Computed values

When HfZr2CoCu2Al3 in Amm2 is calculated with r²SCAN, the bare intraband plasma frequency ħω_p is 2.71 eV, the minimum principal-axis bare plasma energy ħω_p,min is 2.31 eV, the ħω of the lowest plasmon is 16.22 eV, the total solar absorptance of an opaque surface is 45 %, the luminous transmittance of a 10 nm thick film is 23 % and the hyperbolic bandwidth is 0.00 eV.
When monoclinic C11H11ClNO5Re in Pc is calculated with r²SCAN+rVV10, the occupation n_2p per N atom is 3.6, the centroid of the occupied N 2p PDOS (E_VBM = 0) is -5.42 eV, the occupation n_1s per H atom is 0.7, the centroid of the occupied H 1s PDOS (E_VBM = 0) is -5.78 eV, the occupation n_5d per Re atom is 5.7 and the centroid of the occupied Re 5d PDOS (E_VBM = 0) is -2.22 eV.
When monoclinic Co2P2O7 in C2/c is calculated with r²SCAN+U, the occupation n_3d per Co atom is 7.2, the centroid of the occupied Co 3d PDOS (E_VBM = 0) is -2.49 eV, the occupation n_3p per P atom is 1.1, the centroid of the occupied P 3p PDOS (E_VBM = 0) is -6.30 eV, the occupation n_2p per O atom is 5.1 and the centroid of the occupied O 2p PDOS (E_VBM = 0) is -3.91 eV.
We ran r²SCAN+rVV10 on triclinic C16H32CoN6O14 in P-1 and found that its formation energy from the elements is -0.56 eV per atom.
When tetragonal BaPd2SnP in P4/nmm is calculated with r²SCAN, the occupation n_5p per Ba atom is 6.0, the normalized first moment of the occupied Ba 5p projected density of states about E_F is -13.19 eV, the occupation n_4d per Pd atom is 9.3, the normalized first moment of the occupied Pd 4d projected density of states about E_F is -3.21 eV, the occupation n_5s per Sn atom is 1.5 and the normalized first moment of the occupied Sn 5s projected density of states about E_F is -7.34 eV.
When rhombohedral MnZr4(PO4)6 in R-3 is calculated with r²SCAN+U, the occupation n_2p per O atom is 5.0 and the centroid of the occupied O 2p PDOS (E_VBM = 0) is -2.78 eV.
We ran r²SCAN on rhombohedral LiRh(CO3)2 in R-3 and found that its electron effective mass m* is 4.10 m_0.
We ran r²SCAN+U on Mn11Fe(PO4)12 in Pm and found that its electron effective mass m* is 1.90 m_0.
We ran r²SCAN+rVV10 on Sr6IrBi2 in P-62m and found that its d ln μ/d ln V of the magnetic moment μ is 1.93 and its bulk modulus of elasticity is 33.1 GPa.
We ran HSE on monoclinic K3NaPa2Te6 in C2/m and found that its theoretical lowest direct bandgap is 2.50 eV.
When Ba3InCl3F6 in P63/m is calculated with r²SCAN shifted to the HSE06 gap, the long-wavelength index of refraction is 1.65, the clamped-ion dielectric permittivity ε(∞) is 2.73, the index of refraction n for 589 nm light is 1.67, the optical anisotropy Δn in the long-wavelength limit is 0.026, the birefringence at 589 nm is 0.027 and the Abbe no. is 56.
When trigonal Cs2Sn(NH2)6 in P-3 is calculated with r²SCAN+rVV10, the bulk elastic modulus is 18 GPa.